Simulation summary

optB86b-vdW gives PdNiSi2 in Pmn21 a computed band gap of 0.00 eV. HSEsol predicts that rhombohedral RbGeI3 in R3m (-3% biaxial strain in the (10-10) plane) has a computed band gap of 0.24 eV. WC predicts that LaGa2 in P6/mmm has a computed band gap of 0.00 eV. Experimentally, it has a band gap of 0 eV (a metal, no gap). PBE0 gives TiSnSe4 in P3m1 (at 1.5 gigapascals) (remark: doubtful: the step to a band edge, which was taken from another method's bands, may not hold here) a computed band gap of 1.07 eV.